* PbLa₂S₄ (I4̄2d): r2SCAN shear modulus 29 GPa, Young's modulus 77 GPa